r2SCAN run on Ba₃Ga₂SnGe (Imm2) finished: interband imaginary permittivity ε″ at 3 eV = 12, interband imaginary permittivity ε″ at 5 eV = 6.0
r2SCAN run on Y₃NiZn₃Ge₂ (P6̄2m) finished: interband imaginary permittivity ε″ at 3 eV = 13, interband imaginary permittivity ε″ at 5 eV = 8.1
r2SCAN run on Sc6RhZn2 (Immm) finished: interband imaginary permittivity ε″ at 3 eV = 9.3, interband imaginary permittivity ε″ at 5 eV = 5.8
r2SCAN run on TaNb2Rh (P42/mmc) finished: interband imaginary permittivity ε″ at 3 eV = 19, interband imaginary permittivity ε″ at 5 eV = 12
r2SCAN run on Pt12In3Sn (P4/mmm) finished: interband imaginary permittivity ε″ at 3 eV = 15, interband imaginary permittivity ε″ at 5 eV = 6.9
r2SCAN+rVV10 run on SrRuP (P4/nmm) finished: interband imaginary permittivity ε″ at 3 eV = 7.6, interband imaginary permittivity ε″ at 5 eV = 5.8
r2SCAN+rVV10 run on Cu4GaTe5 (R3m) finished: interband imaginary permittivity ε″ at 0.5 eV = 48, interband imaginary permittivity ε″ at 0.75 eV = 24, interband imaginary permittivity ε″ at 1 eV = 13, interband imaginary permittivity ε″ at 1.25 eV = 6.2, interband imaginary permittivity ε″ at 1.5 eV = 3.9, interband imaginary permittivity ε″ at 2 eV = 3.1
r2SCAN run on Y₂CuGe₆ (Amm2) finished: interband imaginary permittivity ε″ at 0.5 eV = 78, interband imaginary permittivity ε″ at 0.75 eV = 75, interband imaginary permittivity ε″ at 1 eV = 49, interband imaginary permittivity ε″ at 1.25 eV = 34, interband imaginary permittivity ε″ at 1.5 eV = 31, interband imaginary permittivity ε″ at 2 eV = 23
r2SCAN run on Hf₂Si (P6₃/mmc) finished: interband imaginary permittivity ε″ at 0.5 eV = 81, interband imaginary permittivity ε″ at 0.75 eV = 65, interband imaginary permittivity ε″ at 1 eV = 50, interband imaginary permittivity ε″ at 1.25 eV = 37, interband imaginary permittivity ε″ at 1.5 eV = 29, interband imaginary permittivity ε″ at 2 eV = 20
r2SCAN run on Mn2Al3 (I4/mmm) finished: interband imaginary permittivity ε″ at 0.5 eV = 80, interband imaginary permittivity ε″ at 0.75 eV = 48, interband imaginary permittivity ε″ at 1 eV = 39, interband imaginary permittivity ε″ at 1.25 eV = 36, interband imaginary permittivity ε″ at 1.5 eV = 36, interband imaginary permittivity ε″ at 2 eV = 25
r2SCAN+rVV10 run on SrLa2Se3 (P-3m1) finished: interband imaginary permittivity ε″ at 0.5 eV = 13, interband imaginary permittivity ε″ at 0.75 eV = 6.3, interband imaginary permittivity ε″ at 1 eV = 28, interband imaginary permittivity ε″ at 1.25 eV = 8.2, interband imaginary permittivity ε″ at 1.5 eV = 3.6, interband imaginary permittivity ε″ at 2 eV = 2.4
r2SCAN run on Ba₆Mg₅Ag (Cmmm) finished: interband imaginary permittivity ε″ at 0.5 eV = 40, interband imaginary permittivity ε″ at 0.75 eV = 28, interband imaginary permittivity ε″ at 1 eV = 19, interband imaginary permittivity ε″ at 1.25 eV = 10, interband imaginary permittivity ε″ at 1.5 eV = 7.9, interband imaginary permittivity ε″ at 2 eV = 12
r2SCAN run on ScHf2Zn6 (P6/mmm) finished: interband imaginary permittivity ε″ at 0.5 eV = 52, interband imaginary permittivity ε″ at 0.75 eV = 20, interband imaginary permittivity ε″ at 1 eV = 20, interband imaginary permittivity ε″ at 1.25 eV = 24, interband imaginary permittivity ε″ at 1.5 eV = 22, interband imaginary permittivity ε″ at 2 eV = 13
r2SCAN run on Hf₂NiPt₅ (Pbam) finished: interband imaginary permittivity ε″ at 3 eV = 30, interband imaginary permittivity ε″ at 5 eV = 11
r2SCAN run on CaIr4In2Sn4 (I-42m) finished: interband imaginary permittivity ε″ at 0.5 eV = 5.4, interband imaginary permittivity ε″ at 0.75 eV = 6.0, interband imaginary permittivity ε″ at 1 eV = 9.7, interband imaginary permittivity ε″ at 1.25 eV = 11, interband imaginary permittivity ε″ at 1.5 eV = 12, interband imaginary permittivity ε″ at 2 eV = 13
r2SCAN run on TiCrB (C2/m) finished: interband imaginary permittivity ε″ at 0.5 eV = 57, interband imaginary permittivity ε″ at 0.75 eV = 34, interband imaginary permittivity ε″ at 1 eV = 34, interband imaginary permittivity ε″ at 1.25 eV = 29, interband imaginary permittivity ε″ at 1.5 eV = 26, interband imaginary permittivity ε″ at 2 eV = 26
r2SCAN run on Sc₃Zr₃RuTe₂ (P6̄2m) finished: interband imaginary permittivity ε″ at 0.5 eV = 59, interband imaginary permittivity ε″ at 0.75 eV = 49, interband imaginary permittivity ε″ at 1 eV = 47, interband imaginary permittivity ε″ at 1.25 eV = 37, interband imaginary permittivity ε″ at 1.5 eV = 29, interband imaginary permittivity ε″ at 2 eV = 19
r2SCAN run on Ba2AuGe3 (Fmmm) finished: interband imaginary permittivity ε″ at 0.5 eV = 23, interband imaginary permittivity ε″ at 0.75 eV = 32, interband imaginary permittivity ε″ at 1 eV = 20, interband imaginary permittivity ε″ at 1.25 eV = 15, interband imaginary permittivity ε″ at 1.5 eV = 14, interband imaginary permittivity ε″ at 2 eV = 15
r2SCAN run on Mg₄Pt₇Ge₆ (Im3̄m) finished: interband imaginary permittivity ε″ at 3 eV = 15, interband imaginary permittivity ε″ at 5 eV = 8.2
r2SCAN run on VW₅Al₂ (P4̄m2) finished: interband imaginary permittivity ε″ at 0.5 eV = 54, interband imaginary permittivity ε″ at 0.75 eV = 51, interband imaginary permittivity ε″ at 1 eV = 43, interband imaginary permittivity ε″ at 1.25 eV = 39, interband imaginary permittivity ε″ at 1.5 eV = 39, interband imaginary permittivity ε″ at 2 eV = 28
r2SCAN run on CaMgAg₄Zn₂ (R3̄m) finished: interband imaginary permittivity ε″ at 0.5 eV = 75, interband imaginary permittivity ε″ at 0.75 eV = 35, interband imaginary permittivity ε″ at 1 eV = 32, interband imaginary permittivity ε″ at 1.25 eV = 21, interband imaginary permittivity ε″ at 1.5 eV = 17, interband imaginary permittivity ε″ at 2 eV = 5.1
r2SCAN+rVV10 run on Ba₂PtSi (R3m) finished: interband imaginary permittivity ε″ at 0.5 eV = 34, interband imaginary permittivity ε″ at 0.75 eV = 22, interband imaginary permittivity ε″ at 1 eV = 33, interband imaginary permittivity ε″ at 1.25 eV = 23, interband imaginary permittivity ε″ at 1.5 eV = 17, interband imaginary permittivity ε″ at 2 eV = 8.1
r2SCAN run on Zr₃Rh₂Ga₄ (P6̄) finished: interband imaginary permittivity ε″ at 0.5 eV = 37, interband imaginary permittivity ε″ at 0.75 eV = 36, interband imaginary permittivity ε″ at 1 eV = 33, interband imaginary permittivity ε″ at 1.25 eV = 36, interband imaginary permittivity ε″ at 1.5 eV = 31, interband imaginary permittivity ε″ at 2 eV = 27
r2SCAN run on TaRuRhPt (Pmmm) finished: interband imaginary permittivity ε″ at 0.5 eV = 29, interband imaginary permittivity ε″ at 0.75 eV = 28, interband imaginary permittivity ε″ at 1 eV = 32, interband imaginary permittivity ε″ at 1.25 eV = 32, interband imaginary permittivity ε″ at 1.5 eV = 27, interband imaginary permittivity ε″ at 2 eV = 45